DFT results

We ran r²SCAN on Cu2 Mg1 Y3 in P4/mmm, No. 123 and found that its volume-normalized absorption cross section of a small nanosphere in water (400–700 nm) is 30 μm²/μm³ and its volume-normalized absorption cross section of a small nanosphere in water (700–1350 nm) is 6.8 μm²/μm³.

We ran r²SCAN on Al4 Cu1 Pd3 in P4/mmm, No. 123 and found that its volume-normalized absorption cross section of a small nanosphere in water (400–700 nm) is 24 μm²/μm³ and its volume-normalized absorption cross section of a small nanosphere in water (700–1350 nm) is 3.9 μm²/μm³.

We ran r²SCAN on Fe2 Sc3 Zn1 in P4/mmm, No. 123 and found that its volume-normalized absorption cross section of a small nanosphere in water (400–700 nm) is 19 μm²/μm³ and its volume-normalized absorption cross section of a small nanosphere in water (700–1350 nm) is 7.1 μm²/μm³.

When FeAl3 in Cmcm is calculated with r²SCAN, the volume-normalized absorption cross section of a small nanosphere in water (400–700 nm) is 8.6 μm²/μm³ and the volume-normalized absorption cross section of a small nanosphere in water (700–1350 nm) is 5.6 μm²/μm³.

We ran r²SCAN on MgZn2-type ScOs₂ and found that its volume-normalized absorption cross section of a small nanosphere in water (400–700 nm) is 11 μm²/μm³ and its volume-normalized absorption cross section of a small nanosphere in water (700–1350 nm) is 3.6 μm²/μm³.

When Y2ScIr2 in C2/m is calculated with r²SCAN, the volume-normalized absorption cross section of a small nanosphere in water (400–700 nm) is 14 μm²/μm³ and the volume-normalized absorption cross section of a small nanosphere in water (700–1350 nm) is 5.1 μm²/μm³.

When CuPdSe4 in P2/c is calculated with r²SCAN, the volume-normalized absorption cross section of a small nanosphere in water (400–700 nm) is 15 μm²/μm³ and the volume-normalized absorption cross section of a small nanosphere in water (700–1350 nm) is 5.4 μm²/μm³.

We ran r²SCAN on NiRh2 in Immm and found that its volume-normalized absorption cross section of a small nanosphere in water (400–700 nm) is 8.4 μm²/μm³ and its volume-normalized absorption cross section of a small nanosphere in water (700–1350 nm) is 1.9 μm²/μm³.

We ran r2SCAN+rVV10 on Cu2SiTe4 in I-42m and found that its volume-normalized absorption cross section of a small nanosphere in water (400–700 nm) is 11 μm²/μm³ and its volume-normalized absorption cross section of a small nanosphere in water (700–1350 nm) is 23 μm²/μm³.

When Mg6Ir2Pd in P-3m1 is calculated with r²SCAN, the volume-normalized absorption cross section of a small nanosphere in water (400–700 nm) is 21 μm²/μm³ and the volume-normalized absorption cross section of a small nanosphere in water (700–1350 nm) is 5.1 μm²/μm³.

We ran r²SCAN on NiCu3 in I4/mmm and found that its volume-normalized absorption cross section of a small nanosphere in water (400–700 nm) is 18 μm²/μm³ and its volume-normalized absorption cross section of a small nanosphere in water (700–1350 nm) is 4.6 μm²/μm³.

We ran r²SCAN on In1 Mg2 Pt2 in P4/mbm, No. 127 and found that its volume-normalized absorption cross section of a small nanosphere in water (400–700 nm) is 16 μm²/μm³ and its volume-normalized absorption cross section of a small nanosphere in water (700–1350 nm) is 2.7 μm²/μm³.

When P1 Sn1 Sr1 in P4/nmm, No. 129 is calculated with r2SCAN+rVV10, the volume-normalized absorption cross section of a small nanosphere in water (400–700 nm) is 22 μm²/μm³ and the volume-normalized absorption cross section of a small nanosphere in water (700–1350 nm) is 11 μm²/μm³.

We ran r²SCAN on NbFe2Pt in P4/mmm and found that its volume-normalized absorption cross section of a small nanosphere in water (400–700 nm) is 7.7 μm²/μm³ and its volume-normalized absorption cross section of a small nanosphere in water (700–1350 nm) is 3.0 μm²/μm³.

When Ca2Cu7Zn3 in P2/m is calculated with r²SCAN, the volume-normalized absorption cross section of a small nanosphere in water (400–700 nm) is 31 μm²/μm³ and the volume-normalized absorption cross section of a small nanosphere in water (700–1350 nm) is 2.0 μm²/μm³.

We ran r²SCAN on TaNbMn in I4mm and found that its volume-normalized absorption cross section of a small nanosphere in water (400–700 nm) is 8.0 μm²/μm³ and its volume-normalized absorption cross section of a small nanosphere in water (700–1350 nm) is 3.6 μm²/μm³.

We ran r²SCAN on Ag2 Cu1 Ga1 Se4 in I4̄, No. 82 and found that its volume-normalized absorption cross section of a small nanosphere in water (400–700 nm) is 8.6 μm²/μm³ and its volume-normalized absorption cross section of a small nanosphere in water (700–1350 nm) is 31 μm²/μm³.

When Al3 La2 Pd2 in C2/m, No. 12 is calculated with r²SCAN, the volume-normalized absorption cross section of a small nanosphere in water (400–700 nm) is 21 μm²/μm³ and the volume-normalized absorption cross section of a small nanosphere in water (700–1350 nm) is 5.6 μm²/μm³.

When Hf1 Pd9 Zn2 in P4/mmm, No. 123 is calculated with r²SCAN, the volume-normalized absorption cross section of a small nanosphere in water (400–700 nm) is 12 μm²/μm³ and the volume-normalized absorption cross section of a small nanosphere in water (700–1350 nm) is 6.2 μm²/μm³.

When Cu4ScSe4 in I-42m is calculated with r²SCAN, the volume-normalized absorption cross section of a small nanosphere in water (400–700 nm) is 3.4 μm²/μm³ and the volume-normalized absorption cross section of a small nanosphere in water (700–1350 nm) is 7.6 μm²/μm³.

We ran r²SCAN on Au1 Ga2 Mg1 in Cmcm, No. 63 and found that its volume-normalized absorption cross section of a small nanosphere in water (400–700 nm) is 9.6 μm²/μm³ and its volume-normalized absorption cross section of a small nanosphere in water (700–1350 nm) is 4.2 μm²/μm³.

When Sc3 Si3 Zn2 in Cmcm, No. 63 is calculated with r²SCAN, the volume-normalized absorption cross section of a small nanosphere in water (400–700 nm) is 13 μm²/μm³ and the volume-normalized absorption cross section of a small nanosphere in water (700–1350 nm) is 6.3 μm²/μm³.

When Au1 Ca2 Pd1 in P4/mmm, No. 123 is calculated with r²SCAN, the volume-normalized absorption cross section of a small nanosphere in water (400–700 nm) is 39 μm²/μm³ and the volume-normalized absorption cross section of a small nanosphere in water (700–1350 nm) is 3.9 μm²/μm³.

When Y8GaGe5 in I-4 is calculated with r²SCAN, the volume-normalized absorption cross section of a small nanosphere in water (400–700 nm) is 18 μm²/μm³ and the volume-normalized absorption cross section of a small nanosphere in water (700–1350 nm) is 5.3 μm²/μm³.